Task: estimate the MS2 result for Bi2CaO6Zr (space group R3).
Answer: computed minimum direct band gap 3.341 eV